{"compound": "TaW2ZrSeS7", "space_group": "Pm", "method": "LDA", "remark": "doubtful: it includes the strain energy of another functional's geometry", "energy of mixing from TaW2ZrS8 and TaW2ZrSe8 in the Pmm2 structure [meV/atom]": 2.437}
{"compound": "TaW2ZrSe5S3", "space_group": "No. 6", "method": "LDA", "remark": "doubtful: it includes the strain energy of another functional's geometry", "energy of mixing from TaW2ZrS8 and TaW2ZrSe8 in the Pmm2 structure [meV/atom]": 1.724}